Calculated properties

Compound & System & Method & Remark & Result \\
\hline
transition state of N penetration into the stepped Mo(321) surface & N adlayer at 10.8 atoms nm⁻², 6 per cell, its weakest-bound atom between the most stable site no deeper than 2.15 Å and the most stable site 2.15–4.3 Å deep, other adatoms left on the surface & rev-vdW-DF2 & a whole plane shifted sideways, so it may depend on the slab's size & largest atomic displacement in the host lattice caused by all the cell's nitrogen atoms together 0.76 Å; total host strain energy E$_{strain}$ from all N atoms in the cell 4.13 eV \\
transition state for diffusion of F into the Al-terminated θ-CuAl2(001) surface & F at 1.4 at./nm², between its strongest binding sites on the surface and within 2.15 Å below it & rev-vdW-DF2 & - & maximal displacement magnitude among host atoms 0.81 Å; E$_{strain}$(host) 0.87 eV \\
interstitial O beneath the mixed Si/Ti-terminated (131) surface of C54 TiSi$_2$ & axes a < b < c, the most weakly bound atom of an adsorbed layer of 5.4 O atoms/nm² (4 per cell), with the others left on the surface, most stable site 2.15 to 4.3 Å deep & rev-vdW-DF2 & - & largest atomic displacement in the host lattice caused by all the cell's oxygen atoms together 0.35 Å; total host strain energy E$_{strain}$ from all O atoms in the cell 1.75 eV \\